Computed values

With PBEsol, we obtain for Ge_Bi (next to 8 Bi and 4 Sr) in SrCaBi6 (P4/mmm) (1 out of 24) (remark: doubtful) a substitutional energy of 0.5 eV.